one Cs atom on free-standing monolayer 1T-ZrS2 with one S vacancy in the upper face (where it lands from below) was studied in r²SCAN+rVV10, where its QTAIM charge of Cs equals 0.90 e and its minimum Cs–S separation equals 3.40 Å.